{"formula": "the product complex of the gas-phase ligand exchange Pt(CH3)2(cod) + SiCl4 → Pt(CH3)(cod)Cl + SiCl3CH3", "case": "singlet; cod: 1,5-cyclooctadiene", "xc": "r²SCAN-D4//ωB97X-D3(BJ)", "remark": "not checked against measurements", "H_rel (298 K, separated reactants as zero) [kJ mol⁻¹]": -78.2}
{"formula": "intermediate in the gas-phase exchange of ligands between MoH(O)2Cl and AlH3 to give MoH2(O)2 and AlH2Cl", "case": "singlet spin state, its reacting bonds limited to the old molybdenum–chlorine and the new molybdenum–hydrogen", "xc": "ωB97M-V//ωB97X-D3(BJ)", "remark": "not checked against measurements", "H_rel (298 K, separated reactants as zero) [kJ mol⁻¹]": -175.8}
{"formula": "product complex of the gas-phase reaction MoH2Cp2 + Si(NH2)4 → MoH2(NH2)Cp + Si(NH2)3(cyclo[CHCHCHCHCH])", "case": "singlet; second reactant: a molecular model of an amino group; surface modeled: silicon nitride", "xc": "PW6B95-D3(BJ)//ωB97X-D3(BJ)", "remark": "not checked against measurements", "H_rel (298 K, separated reactants as zero) [kJ mol⁻¹]": 181.4}
{"formula": "pre-reactive complex for the protonolysis reaction In(CH3)2F + HF → In(CH3)F2 + CH4 in the gas phase", "case": "in the singlet electronic state", "xc": "ωB97M-V//ωB97X-D3(BJ)", "remark": "not checked against measurements", "H_rel (298 K, separated reactants as zero) [kJ mol⁻¹]": -68.8}
{"formula": "prereaction complex for the insertion RuF5(g) + SiCl2(g) → Ru(SiCl2F)F4(g)", "case": "multiplicity = 4", "xc": "r²SCAN-D4//ωB97X-D3(BJ)", "remark": "not checked against measurements", "H_rel (298 K, separated reactants as zero) [kJ mol⁻¹]": -163.5}
{"formula": "product complex of the gas-phase protolysis Ru(CH3)Cp(CO)2 + N2H4 → Ru(NH2NH)(CH3)(CO)2 + CpH", "case": "in the singlet electronic state", "xc": "PW6B95-D3(BJ)//ωB97X-D3(BJ)", "remark": "not checked against measurements", "H_rel (298 K, separated reactants as zero) [kJ mol⁻¹]": 71.2}
{"formula": "reactant complex for gas-phase abstraction from Al(C2H5)3 by atomic hydrogen to give Al(C2H4)(C2H5)2 and H2", "case": "S = 1/2", "xc": "PBE0-D3(BJ)//ωB97X-D3(BJ)", "remark": "not checked against measurements", "H_rel (298 K, separated reactants as zero) [kJ mol⁻¹]": -71.8}
{"formula": "reactant complex (RC) for the ligand-exchange reaction TaH(CH3)3Cl + BH3 → TaH2(CH3)3 + BH2Cl in the gas phase", "case": "in the singlet electronic state", "xc": "r²SCAN-D4//ωB97X-D3(BJ)", "remark": "not checked against measurements", "H_rel (298 K, separated reactants as zero) [kJ mol⁻¹]": -193.3}